First-principles data

With optB88-vdW, we obtain for SiCl3 (R-3) (-1.6% (0001) biaxial strain) an E_strain of 1.726 meV/atom and an average in-plane normal stress (+ tensile, − compressive) of -0.688 GPa.